Relaxed structures from a DFT study of SiH(NMe2)3 adsorbed on aminated monoclinic HfO2(001), with 3.8 bridging NH2 and 3.8 bridging OH per nm²

They can include metastable forms and reference structures, such as a clean host or a free molecule. Learned potentials proposed many of the starting structures, and made any amorphous part.

A slab (C6H43Hf32N11O64Si), relaxed in r2SCAN+rVV10 with the first 40 atoms held:
157
Lattice="10.179 0 0 0 10.3684 0 0 0 33" pbc="T T F"
H 4.284 1.05 5.001
H 9.373 1.047 5
H 4.287 6.232 5
H 9.374 6.232 5.001
H 3.098 2.048 5.49
H 8.188 2.046 5.488
H 3.101 7.231 5.486
H 8.187 7.23 5.488
N 3.767 1.36 5.815
N 8.857 1.359 5.814
N 3.769 6.543 5.813
N 8.856 6.543 5.814
O 4.429 3.962 6.258
O 9.518 3.962 6.258
O 4.428 9.146 6.258
O 9.518 9.146 6.258
H 0.518 0.019 6.366
H 5.608 0.019 6.365
H 0.519 5.203 6.365
H 5.607 5.203 6.369
O 1.145 0.739 6.639
O 6.234 0.739 6.64
O 1.146 5.925 6.638
O 6.234 5.923 6.642
Hf 2.993 4.974 7.156
Hf 8.082 4.974 7.157
Hf 2.992 10.159 7.157
Hf 8.082 10.158 7.157
Hf 5.071 2.413 7.383
Hf 10.161 2.412 7.382
Hf 5.071 7.597 7.383
Hf 10.16 7.596 7.383
O 1.775 3.385 7.637
O 6.864 3.384 7.637
O 1.775 8.568 7.637
O 6.864 8.569 7.637
O 3.574 1.24 8.471
O 8.664 1.239 8.471
O 3.574 6.424 8.47
O 8.663 6.423 8.471
O 4.038 3.897 8.774
O 9.128 3.897 8.774
O 4.039 9.082 8.774
O 9.127 9.081 8.775
O 0.782 1.69 9.327
O 5.872 1.69 9.329
O 0.782 6.873 9.328
O 5.871 6.875 9.329
Hf 2.464 2.775 9.656
Hf 7.554 2.776 9.657
Hf 2.464 7.96 9.656
Hf 7.552 7.961 9.658
Hf 4.701 0.222 10.112
Hf 9.787 0.223 10.11
Hf 4.697 5.407 10.109
Hf 9.786 5.407 10.11
O 1.318 4.298 10.369
O 6.409 4.3 10.367
O 1.321 9.485 10.366
O 6.412 9.485 10.372
O 3.129 1.333 11.048
O 8.217 1.332 11.048
O 3.127 6.517 11.046
O 8.216 6.518 11.046
O 3.622 3.84 11.33
O 8.713 3.837 11.329
O 3.626 9.023 11.329
O 8.715 9.025 11.335
O 0.34 0.868 12.014
O 5.43 0.868 12.019
O 0.336 6.051 12.015
O 5.429 6.053 12.012
Hf 2.053 4.947 12.268
Hf 7.147 4.95 12.265
Hf 2.056 10.131 12.267
Hf 7.152 10.136 12.277
Hf 4.282 2.4 12.719
Hf 9.376 2.399 12.722
Hf 4.289 7.586 12.717
Hf 9.377 7.59 12.723
O 0.89 3.466 13.037
O 5.976 3.47 13.031
O 0.901 8.639 13.022
O 5.989 8.647 13.03
O 2.7 1.276 13.613
O 7.804 1.28 13.616
O 2.712 6.459 13.61
O 7.798 6.463 13.61
O 3.184 3.938 13.902
O 8.274 3.941 13.894
O 3.19 9.123 13.896
O 8.286 9.134 13.914
O 4.948 1.824 14.748
O 10.047 1.821 14.759
O 4.961 6.998 14.752
O 10.056 6.996 14.751
Hf 1.676 2.755 14.989
Hf 6.758 2.761 14.975
Hf 1.686 7.932 14.976
Hf 6.767 7.94 14.979
Hf 3.747 0.214 15.223
Hf 3.753 5.393 15.224
Hf 8.843 5.393 15.219
Hf 8.838 0.224 15.266
O 0.527 4.454 15.69
O 5.612 4.453 15.699
O 0.534 9.618 15.66
O 5.603 9.634 15.678
H 1.151 5.174 15.98
H 6.239 5.173 15.982
H 1.141 10.334 15.984
H 6.228 10.363 15.952
O 2.313 1.223 16.147
O 7.344 1.213 16.117
O 2.317 6.403 16.141
O 7.407 6.399 16.136
N 2.987 3.821 16.561
N 8.072 3.815 16.55
N 2.99 9.002 16.553
N 8.041 8.985 16.552
H 3.647 3.125 16.888
H 8.732 3.128 16.9
H 3.658 8.309 16.87
H 8.684 8.275 16.884
H 2.473 4.143 17.372
H 7.559 4.152 17.357
H 2.477 9.309 17.371
H 7.525 9.315 17.36
H 9.546 0.761 17.549
H 0.346 8.96 18.048
H 0.944 2.469 18.234
H 5.643 0.94 18.25
H 6.694 2.329 18.523
H 0.24 4.074 18.498
Si 9.078 0.855 18.975
C 6.327 1.408 18.972
C 0.437 3.101 18.968
C 0.389 8.864 19.134
H 6.264 9.128 19.171
N 7.427 0.522 19.297
N 9.384 2.476 19.412
H 9.989 7.971 19.422
H 1.432 8.675 19.422
H 1.131 3.26 19.806
C 6.97 9.63 19.849
N 10.076 10.071 19.76
H 5.745 1.656 19.871
H 8.314 4.203 19.978
H 7.81 8.958 20.022
C 8.668 3.251 20.398
H 7.806 2.698 20.767
H 6.448 9.782 20.804
C 10.178 10.061 21.203
H 9.31 3.494 21.258
H 1.04 9.919 21.517
H 9.831 0.644 21.613
H 9.582 9.257 21.662

A slab (C6H43Hf32N11O64Si), relaxed in r2SCAN+rVV10 with the first 40 atoms held:
157
Lattice="10.179 0 0 0 10.3684 0 0 0 33" pbc="T T F"
H 4.284 1.05 5.001
H 9.373 1.047 5
H 4.287 6.232 5
H 9.374 6.232 5.001
H 3.098 2.048 5.49
H 8.188 2.046 5.488
H 3.101 7.231 5.486
H 8.187 7.23 5.488
N 3.767 1.36 5.815
N 8.857 1.359 5.814
N 3.769 6.543 5.813
N 8.856 6.543 5.814
O 4.429 3.962 6.258
O 9.518 3.962 6.258
O 4.428 9.146 6.258
O 9.518 9.146 6.258
H 0.518 0.019 6.366
H 5.608 0.019 6.365
H 0.519 5.203 6.365
H 5.607 5.203 6.369
O 1.145 0.739 6.639
O 6.234 0.739 6.64
O 1.146 5.925 6.638
O 6.234 5.923 6.642
Hf 2.993 4.974 7.156
Hf 8.082 4.974 7.157
Hf 2.992 10.159 7.157
Hf 8.082 10.158 7.157
Hf 5.071 2.413 7.383
Hf 10.161 2.412 7.382
Hf 5.071 7.597 7.383
Hf 10.16 7.596 7.383
O 1.775 3.385 7.637
O 6.864 3.384 7.637
O 1.775 8.568 7.637
O 6.864 8.569 7.637
O 3.574 1.24 8.471
O 8.664 1.239 8.471
O 3.574 6.424 8.47
O 8.663 6.423 8.471
O 4.039 3.898 8.772
O 9.128 3.897 8.775
O 4.037 9.082 8.775
O 9.128 9.081 8.775
O 0.784 1.688 9.326
O 5.871 1.69 9.329
O 0.782 6.872 9.327
O 5.871 6.876 9.329
Hf 2.465 2.776 9.656
Hf 7.553 2.776 9.658
Hf 2.463 7.96 9.657
Hf 7.553 7.96 9.658
Hf 4.698 0.223 10.111
Hf 9.788 0.223 10.111
Hf 4.698 5.407 10.109
Hf 9.786 5.407 10.111
O 1.317 4.297 10.37
O 6.411 4.302 10.367
O 1.319 9.481 10.373
O 6.409 9.483 10.37
O 3.127 1.333 11.047
O 8.218 1.333 11.047
O 3.128 6.517 11.045
O 8.216 6.517 11.048
O 3.625 3.838 11.324
O 8.714 3.84 11.332
O 3.624 9.024 11.334
O 8.714 9.024 11.334
O 0.342 0.873 12.014
O 5.429 0.867 12.014
O 0.341 6.057 12.013
O 5.427 6.052 12.017
Hf 7.145 4.949 12.27
Hf 2.059 4.951 12.266
Hf 2.057 10.134 12.272
Hf 7.146 10.133 12.27
Hf 4.286 2.402 12.718
Hf 9.378 2.402 12.723
Hf 4.289 7.589 12.723
Hf 9.375 7.585 12.723
O 0.889 3.474 13.039
O 5.987 3.458 13.025
O 0.889 8.655 13.04
O 5.984 8.651 13.037
O 2.709 1.279 13.614
O 7.799 1.276 13.612
O 2.709 6.467 13.608
O 7.797 6.46 13.615
O 3.192 3.945 13.884
O 8.277 3.939 13.903
O 3.187 9.127 13.906
O 8.277 9.123 13.906
O 4.961 1.816 14.751
O 10.049 1.815 14.755
O 4.962 7.009 14.758
O 10.048 6.999 14.754
Hf 1.68 2.76 14.984
Hf 6.769 2.752 14.98
Hf 1.675 7.941 14.987
Hf 6.77 7.941 14.99
Hf 3.751 0.214 15.235
Hf 8.843 0.211 15.23
Hf 3.75 5.4 15.219
Hf 8.842 5.393 15.231
O 0.518 4.444 15.705
O 5.623 4.453 15.665
O 0.523 9.632 15.704
O 5.615 9.634 15.696
H 1.147 5.159 15.999
H 6.242 5.17 15.966
H 1.148 10.354 15.989
H 6.236 10.353 15.991
O 2.301 1.215 16.14
O 7.406 1.222 16.14
O 2.295 6.399 16.129
O 7.407 6.406 16.146
N 3 3.808 16.506
N 8.069 3.816 16.561
N 2.988 8.998 16.564
N 8.071 9.005 16.566
H 3.695 3.115 16.758
H 8.726 3.115 16.883
H 3.661 8.309 16.879
H 8.734 8.311 16.891
H 2.564 4.088 17.384
H 7.543 4.115 17.374
H 2.465 9.291 17.381
H 7.545 9.31 17.377
H 4.657 1.354 17.76
H 5.128 6.255 17.78
H 5.487 2.913 17.996
H 3.421 6.051 18.246
H 0.549 3.339 18.406
C 5.193 1.986 18.493
C 4.433 6.162 18.633
H 1.833 2.175 18.739
H 6.106 1.443 18.768
C 1.273 3.009 19.164
H 6.878 5.274 19.188
H 0.843 5.71 19.171
H 4.49 7.117 19.18
N 2.168 4.104 19.5
N 4.803 5.044 19.466
N 4.374 2.273 19.644
H 3.354 0.422 19.773
H 0.702 2.653 20.035
C 6.147 5.156 19.999
C 1.453 5.277 19.975
Si 3.773 3.818 20.075
H 2.153 6.046 20.31
C 3.982 1.09 20.38
H 6.411 4.262 20.568
H 4.861 0.516 20.701
H 6.255 6.026 20.662
H 0.786 5.04 20.816
H 3.416 1.366 21.272
H 3.781 3.825 21.572

A slab (C6H43Hf32N11O64Si), relaxed in r2SCAN+rVV10 with the first 40 atoms held:
157
Lattice="10.179 0 0 0 10.3684 0 0 0 33" pbc="T T F"
H 4.284 1.05 5.001
H 9.373 1.047 5
H 4.287 6.232 5
H 9.374 6.232 5.001
H 3.098 2.048 5.49
H 8.188 2.046 5.488
H 3.101 7.231 5.486
H 8.187 7.23 5.488
N 3.767 1.36 5.815
N 8.857 1.359 5.814
N 3.769 6.543 5.813
N 8.856 6.543 5.814
O 4.429 3.962 6.258
O 9.518 3.962 6.258
O 4.428 9.146 6.258
O 9.518 9.146 6.258
H 0.518 0.019 6.366
H 5.608 0.019 6.365
H 0.519 5.203 6.365
H 5.607 5.203 6.369
O 1.145 0.739 6.639
O 6.234 0.739 6.64
O 1.146 5.925 6.638
O 6.234 5.923 6.642
Hf 2.993 4.974 7.156
Hf 8.082 4.974 7.157
Hf 2.992 10.159 7.157
Hf 8.082 10.158 7.157
Hf 5.071 2.413 7.383
Hf 10.161 2.412 7.382
Hf 5.071 7.597 7.383
Hf 10.16 7.596 7.383
O 1.775 3.385 7.637
O 6.864 3.384 7.637
O 1.775 8.568 7.637
O 6.864 8.569 7.637
O 3.574 1.24 8.471
O 8.664 1.239 8.471
O 3.574 6.424 8.47
O 8.663 6.423 8.471
O 4.038 3.897 8.775
O 9.128 3.897 8.774
O 4.038 9.082 8.775
O 9.129 9.081 8.774
O 0.783 1.689 9.327
O 5.871 1.691 9.329
O 0.782 6.873 9.327
O 5.871 6.875 9.329
Hf 2.464 2.776 9.658
Hf 7.553 2.775 9.656
Hf 2.463 7.961 9.657
Hf 7.553 7.961 9.657
Hf 4.697 0.224 10.11
Hf 9.789 0.223 10.111
Hf 4.697 5.408 10.11
Hf 9.787 5.407 10.11
O 1.319 4.298 10.371
O 6.409 4.299 10.369
O 1.321 9.484 10.371
O 6.41 9.487 10.365
O 8.219 1.333 11.044
O 3.127 6.518 11.047
O 8.217 6.518 11.047
O 3.126 1.334 11.05
O 3.624 3.839 11.334
O 8.713 3.841 11.332
O 3.626 9.025 11.332
O 8.715 9.024 11.329
O 0.342 0.871 12.016
O 5.428 0.869 12.016
O 0.341 6.055 12.012
O 5.427 6.051 12.014
Hf 7.144 4.949 12.269
Hf 2.058 4.951 12.27
Hf 2.06 10.135 12.273
Hf 7.144 10.133 12.266
Hf 4.285 2.401 12.726
Hf 9.376 2.403 12.72
Hf 4.29 7.589 12.722
Hf 9.376 7.585 12.718
O 0.889 3.474 13.039
O 5.978 3.469 13.037
O 5.991 8.639 13.021
O 0.895 8.65 13.03
O 2.707 1.28 13.622
O 7.797 1.278 13.603
O 2.711 6.465 13.613
O 7.801 6.458 13.612
O 3.186 3.943 13.905
O 8.274 3.938 13.903
O 3.195 9.132 13.905
O 8.278 9.12 13.898
O 4.971 6.994 14.748
O 10.052 6.997 14.749
O 4.955 1.825 14.759
O 10.045 1.824 14.754
Hf 1.673 2.764 14.989
Hf 6.765 2.758 14.986
Hf 1.677 7.941 14.977
Hf 6.775 7.938 14.983
Hf 3.744 0.224 15.248
Hf 8.837 0.213 15.217
Hf 3.754 5.399 15.23
Hf 8.845 5.395 15.226
O 5.611 9.616 15.649
O 0.526 4.455 15.707
O 5.616 4.454 15.704
O 0.515 9.637 15.678
H 1.151 5.175 15.994
H 6.239 5.171 15.995
H 6.216 10.329 15.98
H 1.135 10.359 15.97
O 2.284 1.228 16.145
O 7.396 1.223 16.122
O 2.315 6.406 16.141
O 7.42 6.412 16.146
N 2.941 9.004 16.538
N 2.992 3.82 16.564
N 8.072 3.819 16.563
N 8.063 9.027 16.568
H 3.665 3.131 16.88
H 8.738 3.126 16.885
H 3.623 8.337 16.876
H 8.72 8.335 16.91
H 2.476 4.121 17.383
H 7.559 4.136 17.377
H 2.421 9.315 17.35
H 7.561 9.391 17.375
H 4.77 0.544 17.77
H 4.797 6.989 17.839
H 6.294 7.861 18.201
H 6.772 1.903 18.545
H 2.736 1.483 18.574
C 5.362 7.505 18.635
H 8.335 1.147 18.809
H 2.741 7.587 19.013
Si 4.996 10.251 19.097
C 7.335 1.28 19.24
N 4.595 8.584 19.219
H 5.606 6.738 19.384
N 6.677 10.366 19.418
C 2.785 1.474 19.665
C 3.333 8.122 19.768
H 8.367 9.18 19.843
H 1.88 0.968 20.037
H 2.744 2.512 20.022
N 3.995 0.821 20.121
H 2.746 8.964 20.136
H 7.441 1.813 20.196
C 7.415 9.483 20.3
H 6.838 8.587 20.518
H 3.5 7.431 20.605
H 7.654 9.976 21.253
C 4.116 0.746 21.56
H 5.064 0.279 21.836
H 3.305 0.159 22.018
H 4.09 1.747 22.007

A slab (C6H43Hf32N11O64Si), relaxed in r2SCAN+rVV10 with the first 40 atoms held:
157
Lattice="10.179 0 0 0 10.3684 0 0 0 33" pbc="T T F"
H 4.284 1.05 5.001
H 9.373 1.047 5
H 4.287 6.232 5
H 9.374 6.232 5.001
H 3.098 2.048 5.49
H 8.188 2.046 5.488
H 3.101 7.231 5.486
H 8.187 7.23 5.488
N 3.767 1.36 5.815
N 8.857 1.359 5.814
N 3.769 6.543 5.813
N 8.856 6.543 5.814
O 4.429 3.962 6.258
O 9.518 3.962 6.258
O 4.428 9.146 6.258
O 9.518 9.146 6.258
H 0.518 0.019 6.366
H 5.608 0.019 6.365
H 0.519 5.203 6.365
H 5.607 5.203 6.369
O 1.145 0.739 6.639
O 6.234 0.739 6.64
O 1.146 5.925 6.638
O 6.234 5.923 6.642
Hf 2.993 4.974 7.156
Hf 8.082 4.974 7.157
Hf 2.992 10.159 7.157
Hf 8.082 10.158 7.157
Hf 5.071 2.413 7.383
Hf 10.161 2.412 7.382
Hf 5.071 7.597 7.383
Hf 10.16 7.596 7.383
O 1.775 3.385 7.637
O 6.864 3.384 7.637
O 1.775 8.568 7.637
O 6.864 8.569 7.637
O 3.574 1.24 8.471
O 8.664 1.239 8.471
O 3.574 6.424 8.47
O 8.663 6.423 8.471
O 4.039 3.898 8.772
O 9.128 3.897 8.775
O 4.037 9.082 8.775
O 9.128 9.081 8.775
O 0.783 1.688 9.326
O 5.871 1.69 9.329
O 0.782 6.872 9.327
O 5.871 6.875 9.329
Hf 2.464 2.776 9.656
Hf 7.553 2.776 9.658
Hf 2.463 7.96 9.657
Hf 7.553 7.96 9.658
Hf 4.697 0.222 10.111
Hf 9.787 0.223 10.111
Hf 4.697 5.407 10.109
Hf 9.786 5.407 10.111
O 1.317 4.297 10.37
O 6.41 4.301 10.368
O 1.318 9.481 10.373
O 6.409 9.482 10.37
O 3.126 1.332 11.047
O 8.217 1.333 11.047
O 3.127 6.517 11.045
O 8.215 6.517 11.048
O 3.624 3.838 11.323
O 8.713 3.839 11.333
O 3.623 9.024 11.334
O 8.713 9.023 11.334
O 0.341 0.872 12.014
O 5.428 0.866 12.014
O 0.34 6.056 12.014
O 5.426 6.052 12.017
Hf 7.144 4.948 12.27
Hf 2.058 4.95 12.265
Hf 2.056 10.133 12.272
Hf 7.145 10.133 12.27
Hf 4.285 2.402 12.717
Hf 9.376 2.401 12.723
Hf 4.288 7.588 12.723
Hf 9.374 7.585 12.723
O 0.887 3.473 13.038
O 5.985 3.459 13.026
O 0.888 8.654 13.039
O 5.983 8.651 13.037
O 2.709 1.279 13.613
O 7.797 1.275 13.613
O 2.708 6.467 13.608
O 7.796 6.46 13.615
O 3.19 3.945 13.883
O 8.275 3.938 13.904
O 3.186 9.126 13.906
O 8.276 9.122 13.906
O 4.96 1.816 14.751
O 10.047 1.814 14.755
O 4.961 7.008 14.758
O 10.047 6.998 14.754
Hf 1.678 2.759 14.982
Hf 6.767 2.752 14.982
Hf 1.674 7.941 14.987
Hf 6.768 7.94 14.99
Hf 3.75 0.213 15.234
Hf 8.841 0.21 15.231
Hf 3.747 5.399 15.22
Hf 8.841 5.392 15.231
O 0.517 4.444 15.704
O 5.62 4.453 15.668
O 0.521 9.631 15.703
O 5.614 9.634 15.696
H 1.145 5.158 15.999
H 6.24 5.171 15.967
H 1.146 10.354 15.987
H 6.234 10.353 15.991
O 2.299 1.212 16.138
O 7.404 1.222 16.142
O 2.294 6.398 16.13
O 7.404 6.405 16.146
N 2.997 3.806 16.505
N 8.066 3.817 16.563
N 2.986 8.997 16.564
N 8.069 9.005 16.566
H 3.692 3.113 16.756
H 8.721 3.114 16.886
H 3.658 8.307 16.88
H 8.732 8.311 16.891
H 2.552 4.076 17.381
H 7.542 4.122 17.375
H 2.462 9.29 17.38
H 7.543 9.309 17.377
H 4.66 1.363 17.732
H 5.073 6.18 17.837
H 5.465 2.92 18.041
H 0.487 3.281 18.337
H 3.358 6.02 18.284
C 5.161 1.978 18.503
H 1.777 2.124 18.669
C 4.365 6.117 18.683
H 6.067 1.433 18.797
C 1.201 2.943 19.1
H 0.733 5.63 19.146
H 4.436 7.079 19.215
H 6.792 5.162 19.31
N 2.079 4.042 19.471
N 4.701 5.009 19.544
N 4.296 2.225 19.628
H 3.286 0.366 19.667
H 0.619 2.566 19.954
C 1.341 5.199 19.952
Si 3.67 3.754 20.084
C 6.034 5.107 20.104
C 3.887 1.02 20.316
H 2.026 5.973 20.303
H 4.758 0.443 20.654
H 6.256 4.236 20.724
H 6.15 6.006 20.726
H 0.668 4.942 20.783
H 3.286 1.267 21.194
H 3.635 3.719 21.579
